Crystal & System & Method & Remark & Initial-state O 1s binding-energy shift (relative to its element's mean in the defect-free film) [eV] & Initial-state O 1s binding-energy shift (relative to the same atom without the defect) [eV] \\
\hline
amorphous mixed oxide of indium, gallium and zinc in the atomic proportions 5:1:6 & O atom (bonded to 1 Ga and 3 Zn; 3.54 Å from the defect) at an O vacancy (charge +2; the missing O was bonded to 2 In and 2 Zn; nearest metals In at 2.2 Å, Zn at 2.2 Å, Zn at 2.2 Å, In at 2.3 Å and Zn at 3.6 Å) & DFT-r2SCAN & not checked against measurements; a learned potential made the glass; includes a lasting rearrangement of the glass; without the cell's charged background, about 0.2 eV higher per unit of positive charge; with the core hole its sign may differ & 0.15 & 0.00 \\